Calculated properties

crystal	space group	case	theory	remark	result
NbMo3	P4/mmm, No. 123	-	PBEsol	-	D(E) averaged from about 0.4 eV below to about 0.4 eV above E_F 0.542 states/eV per atom
CoAu3Al6	P3m1, No. 156	-	EAM (force field)	-	volume per atom 18 Å³ per atom
MgCuP	P63mc, No. 186	(10-10) slab, 10.2-Å-thick slab	SCAN+rVV10	-	vacuum work function 4.3 eV
Y5RuAg4	P4/mmm, No. 123	-	HSE06	-	D(E) averaged from about 0.2 eV below to about 0.2 eV above E_F 0.498 states/eV per atom
Cs2In2As2O	C2/m	S substituting for As, 1 in 8	r²SCAN+SOC	doubtful: it includes the strain energy of another functional's geometry	substitutional energy -0.4 eV
Hf2TiMoN2	Amm2, No. 38	-	PBEsol	-	enthalpy of formation -1.2 eV/atom
MgZn3O4	Cmmm	neutral Zn-on-Mg antisite, 32-atom cell, from the pure elements	HSE06	-	formation energy 2.9 eV
Ca3Ru4Ge4	I-43m, No. 217	substitutional Si impurity at the Ge site (Si_{Ge}), 1 out of 12	r2SCAN	-	D(E) averaged from about 0.4 eV below to about 0.4 eV above E_F 0.485 states/eV per atom
CaZr4Zn5	P4/mmm, No. 123	(101) slab, 13.2-Å-thick slab	HSE06	-	vacuum work function 3.6 eV
YNbIr2Sb2	Pmn21, No. 31	(010) slab, 9.0-Å-thick slab	TASK	-	electron affinity 2.6 eV
V2MnPd8	C2/m	(100) surface, 13.2 Å film	r²SCAN+rVV10	doubtful: it includes the strain energy of another functional's geometry	specific surface energy 2.4 J/m^2
NbV4B6	Cmmm, No. 65	-	optB88-vdW	-	D(E) averaged from about 0.4 eV below to about 0.4 eV above E_F 0.361 states/eV per atom
Hf6AlN	R-3	-	r²SCAN-L	-	D(E) averaged from about 0.2 eV below to about 0.2 eV above E_F 0.781 states/eV per atom
SrAs2O6	P63/mcm	(10-11) surface, 3.9 Å film	HSE03	-	theoretical electronic band gap 5.1 eV
Sc4InGeC2	P-6m2, No. 187	(11-20) slab, 4.9-Å-thick slab	HSE12+SOC	doubtful	D(E) averaged from about 0.2 eV below to about 0.2 eV above E_F 0.168 states/eV per atom
Ag5BiTe6	C2/m, No. 12	-	SCAN+rVV10	-	D(E) averaged from about 0.4 eV below to about 0.4 eV above E_F 0.522 states/eV per atom
KNa2Au3P2	R-3m, No. 166	neutral K on the Au site (K_{Au}), supercell of 32 atoms	MN15-L	-	theoretical max. energy gap near E_F 0.281 eV; theoretical HOMO-LUMO energy gap ΔE_HL 0.281 eV
Gd2B3C2	Cmmm, No. 65	(100) slab, 8.5-Å-thick slab	PBEsol	-	magnetization M 2.1 Bohr magnetons per atom
Pt2Cu	Cmcm, No. 63	(001) slab, 9.7-Å-thick slab	HSE06	-	theoretical electronic band gap 0.0 eV
L12 trinickel silicide	-	substitutional Bi impurity at the Si site (Bi_{Si}), 1 out of 8	LDA (VWN)	-	D(E) averaged from about 0.4 eV below to about 0.4 eV above E_F 0.587 states/eV per atom
La2Sb	Pnma	(001) surface, 21.0 Å film	r²SCAN+SOC	-	vacuum work function 2.7 eV
BaSrSO	I-4m2	-	HSE06	-	volume per atom 25 Å³ per atom
BeZnCd2SeTe3	Cm, No. 8	-	HISS	-	hole eff. mass (directional harmonic avg.) 0.314 m0; isotropic shear modulus μ (Hill approximation) 22.31 GPa; E_VRH 58.42 GPa; largest normal-mode wavenumber at the simulation cell's Brillouin-zone center 428.9 cm-1; BeZn3SeTe3–BeCd3SeTe3 mixing energy (Cm endmembers as reference) 7.459 meV atom⁻¹; Poisson's ratio (Hill) 0.309
CsCl2	C2/m, No. 12	(010) slab, 11.8-Å-thick slab	HSE06	-	electron affinity 3.5 eV